First-principles data

Crystal	Symmetry	Functional	Result
LiBaInSb2	I-4m2	PET-OMat-S (machine-learned potential)	GH 13.26 GPa; Hill Young's modulus EH 34.96 GPa; elastic stiffness coefficient c11 62.24 GPa; elastic stiffness coefficient c12 14.14 GPa; elastic stiffness coefficient c13 21.50 GPa; elastic stiffness coefficient c33 49.92 GPa
Ag5LiO8Sb2	P-4	r2SCAN	GH 12.79 GPa; Hill Young's modulus EH 36.14 GPa; Γ-point frequency of the computational cell's topmost phonon branch 688.7 cm-1; Poisson's ratio νH in the Hill approximation 0.413; longitudinal sound velocity vl (polycrystalline) 3.650 km s⁻¹; isotropic aggregate VS 1.407 km s⁻¹
AlAsGa2P2	Imm2	PET-OMat-S (machine-learned potential)	GH 45.22 GPa; Hill Young's modulus EH 112.2 GPa; Poisson's ratio νH in the Hill approximation 0.241; empirically estimated Vickers hardness 6.829 GPa; longitudinal sound velocity vl (polycrystalline) 5.858 km s⁻¹; isotropic aggregate VS 3.423 km s⁻¹
CaO4Ra3	Cmmm	PET-MAD-S 1.6+D3(BJ) (machine-learned potential)	GH 27.61 GPa; Hill Young's modulus EH 73.59 GPa; Poisson's ratio νH in the Hill approximation 0.333; longitudinal sound velocity vl (polycrystalline) 3.752 km s⁻¹; isotropic aggregate VS 1.879 km s⁻¹; θD from elastic constants 228.3 K
Ga4BAs4Sb	R3m	SevenNet-0 (machine-learned potential)	GH 22.55 GPa; Hill Young's modulus EH 59.99 GPa; elastic stiffness coefficient c11 88.17 GPa; elastic stiffness coefficient c12 43.20 GPa; elastic stiffness coefficient c13 38.55 GPa; elastic stiffness coefficient c33 115.2 GPa
AlAuZr	F-43m	PET-OMAD-S (machine-learned potential)	GH 58.54 GPa; Hill Young's modulus EH 152.8 GPa; elastic stiffness coefficient c11 196.5 GPa; elastic stiffness coefficient c12 97.71 GPa; elastic stiffness coefficient c44 65.58 GPa; Poisson's ratio νH in the Hill approximation 0.305
SnTe4Y2	C2/m	LDA	GH 18.41 GPa; Hill Young's modulus EH 47.13 GPa; Poisson's ratio νH in the Hill approximation 0.280; longitudinal sound velocity vl (polycrystalline) 3.230 km s⁻¹; isotropic aggregate VS 1.787 km s⁻¹
CaMgSe2	R3m	PET-MAD-S 1.6 (machine-learned potential)	GH 34.35 GPa; Hill Young's modulus EH 85.13 GPa; elastic stiffness coefficient c11 102.5 GPa; elastic stiffness coefficient c12 34.49 GPa; elastic stiffness coefficient c13 20.32 GPa; elastic stiffness coefficient c33 135.6 GPa